AgLi3H4Se4 in #3 by r2SCAN => electron effective mass 0.38 m_0
Cd3MgS3Te in #156 by r2SCAN => hole effective mass (harmonic mean over directions) 0.360 m_0
Ga2In6N in #225 by r2SCAN => density 6.876 g cm⁻³, average nearest-neighbour interatomic distance 2.568 Å, lattice parameter a 9.336 Å, average distance from the In site to its first coordination shell 2.359 Å
RuTa2Si2 in #127 by r2SCAN => volume per atom 15.0 Å³/atom